r2SCAN molecular dynamics predicts that one impact of a neutral 35 eV Ar atom on rearranged form of amorphous SiO2 with F (incident along the normal, aimed at a point 0.1 Å from the middle of the widest gap between the top atoms, on a line that passes 1.84 Å from F 0.5 Å below the top and 1.56 Å from O 1.2 Å below the top, slab at 0 K) (remark: not checked against measurements; the total energy wasn't well conserved; one trajectory, not a mean; a learned potential made the glass) has a kinetic energy of the reflected Ar of 1.53 eV and a share of its energy that the reflected Ar keeps of 4.4 %.
r2SCAN molecular dynamics gives one impact of a neutral 50 eV Ar atom on bare Si(100)-p(2×2) surface with asymmetric dimers (incident at 55° from the normal, on a line that passes 0.80 Å from Si at the top and 1.31 Å from Si 1.4 Å below the top, slab at 0 K) (remark: not checked against measurements; one trajectory, not a mean) a kinetic energy of the reflected Ar of 21.93 eV, a share of its energy that the reflected Ar keeps of 43.9 %, an exit angle of the reflected Ar (from the normal) of 62 degrees and a scattering angle of the reflected Ar (from its incident direction) of 67 degrees.
r2SCAN molecular dynamics predicts that one impact of a neutral 15 eV Ar atom on bare Ru(0001) (incident along the normal, aimed at a point 0.1 Å from the highest Ru atom, on a line that passes 0.10 Å from Ru at the top and 1.48 Å from Ru 2.0 Å below the top, slab at 0 K) (remark: not checked against measurements; one trajectory, not a mean) has a kinetic energy of the reflected Ar of 4.69 eV, a share of its energy that the reflected Ar keeps of 31.2 %, an exit angle of the reflected Ar (from the normal) of 8 degrees and a scattering angle of the reflected Ar (from its incident direction) of 172 degrees.
r2SCAN molecular dynamics predicts that one impact of a neutral 15 eV Ar atom on MoS<sub>2</sub> in the monolayer limit (incident along the normal, aimed at a point 0.1 Å from the highest Mo atom, on a line that passes 1.77 Å from S at the top and 1.80 Å from S at the top, slab at 0 K) (remark: not checked against measurements; one trajectory, not a mean) has a kinetic energy of the reflected Ar of 4.10 eV, a share of its energy that the reflected Ar keeps of 27.3 %, an exit angle of the reflected Ar (from the normal) of 1 degrees and a scattering angle of the reflected Ar (from its incident direction) of 179 degrees.
r2SCAN molecular dynamics gives one impact of a neutral 75 eV Ar atom on clean (111) surface of copper (θ<sub>i</sub> = 0° from the normal, aim point 0.1 Å off the topmost Cu, impact parameter b = 0.10 Å (top Cu) and 1.36 Å (Cu, 2.1 Å deep), T<sub>slab</sub> = 0 K) (remark: not checked against measurements; the pseudopotentials make the closest collision's repulsion too high; one trajectory, not a mean) a kinetic energy of the reflected Ar of 7.16 eV, a share of its energy that the reflected Ar keeps of 9.5 %, an exit angle of the reflected Ar (from the normal) of 23 degrees and a scattering angle of the reflected Ar (from its incident direction) of 157 degrees.
r2SCAN molecular dynamics gives one impact of a neutral 25 eV Ar atom on pristine (100)-oriented Si<sub>0.5</sub>Ge<sub>0.5</sub> surface with p(2×2)-ordered asymmetric dimers (incident along the normal, aimed at a point 0.1 Å from the highest Si atom, on a line that passes 0.10 Å from Si 0.9 Å below the top and 1.97 Å from Ge 3.1 Å below the top, slab at 0 K) (remark: not checked against measurements; one trajectory, not a mean) a kinetic energy of the reflected Ar of 2.35 eV, a share of its energy that the reflected Ar keeps of 9.4 %, an exit angle of the reflected Ar (from the normal) of 30 degrees and a scattering angle of the reflected Ar (from its incident direction) of 150 degrees.